First-principles data

| Crystal | Space group | Theory | Result |
|---|---|---|---|
| GaIrRhY₂ | Imm2 | DFT (r2SCAN) | number of electrons in occupied 4d states per Y atom 1.9; normalized first moment of the occupied Y 4d projected density of states about EF -2.63 eV; number of electrons in occupied 4d states per Rh atom 8.4; normalized first moment of the occupied Rh 4d projected density of states about EF -2.57 eV; number of electrons in occupied 5d states per Ir atom 8.1; normalized first moment of the occupied Ir 5d projected density of states about EF -2.75 eV |
| SnAg₂SeS₂ | Cmc2₁ | r²SCAN+rVV10 | number of electrons in occupied 4d states per Ag atom 9.8; DOS-weighted average of E − E_VBM over occupied Ag 4d states -3.18 eV; number of electrons in occupied 5s states per Sn atom 1.2; DOS-weighted average of E − E_VBM over occupied Sn 5s states -8.71 eV; number of electrons in occupied 5p states per Sn atom 2.0; number of electrons in occupied 4p states per Se atom 4.6 |